First-principles data

We ran LAK on r2SCAN geometries on an O atom (bonded to 2 In, 1 Ga and 1 Zn; 2.51 Å from the defect) at an O vacancy holding two H (charge 0; as two H on metals; the missing O was bonded to 2 In, 1 Ga and 1 Zn; nearest metals Ga at 1.7 Å, Zn at 2.0 Å, In at 2.2 Å, In at 2.6 Å and Zn at 3.3 Å) in amorphous InGaZnO4 (cooled at 3 K/ps) (remark: such values missed their lab check; a learned potential made the glass) and found that its oxygen-17 quadrupolar coupling C_Q is 2.07 MHz.